DFT results

Mg3Zn2S5 (space group I-4m2) / LDA / average electronic part of the relative permittivity: 4.918 / n∞ (orientational average): 2.218 / birefringence (ne − no): -0.036
HfCd₃Mg₃O₈ (space group C2/m) / HLE16 / average electronic part of the relative permittivity: 3.465 / n∞ (orientational average): 1.861
CaBa₂Na₃P₂Sb (space group Amm2) / r²SCAN / average electronic part of the relative permittivity: 7.699 / n∞ (orientational average): 2.775
In₄KI₅ (space group I4/m) / SG4 / average electronic part of the relative permittivity: 6.250 / n∞ (orientational average): 2.500